Calculations on Ni5Sr (P6/mmm) with r2SCAN meta-GGA yield a formation energy of 0.0 eV/atom.
Calculations on RbCdCl3 (Pnma) with HSE06 hybrid DFT yield a computed least direct gap of 5.24 eV.
With DFT (PBEsol), we obtain for AuCaSb (P63mc) a net magnetic moment of 0.0 μB/atom.
Calculations on Rb5K2Pb8 (R-3m) with r2SCAN meta-GGA yield a formation energy of -0.3 eV/atom.